[WC] tetragonal Nb5Fe [#123] (remark: doubtful): net magnetic moment μ = 0.07 Bohr magnetons per atom
[r²SCAN-L] CrRu2Ga [Fm-3m], on the lattice of CrMn2Ga: net magnetic moment μ = 0.31 Bohr magnetons per atom
[DFT-r2SCAN] tetragonal Cs2MoF5 [#123], -0.75% (001) biaxial strain (remark: not the ground state): net magnetic moment μ = 0.38 Bohr magnetons per atom
[rVV10] VGe2I6 [C2/m]: net magnetic moment μ = 0.33 Bohr magnetons per atom
[r²SCAN-L] cubic LiCo2Si [#225], using the MnCo2Si cell parameters: net magnetic moment μ = 0.00 Bohr magnetons per atom
[r²SCAN+rVV10] rhombohedral Ti6CN5 [#155]: net magnetic moment μ = 0.28 Bohr magnetons per atom
[PBEsol+SOC] rhombohedral Na2MnSnCl6 [#146]: net magnetic moment μ = 0.50 Bohr magnetons per atom
[AM05] SrFeGe [P4/nmm] (remark: not the ground state): net magnetic moment μ = 0.46 Bohr magnetons per atom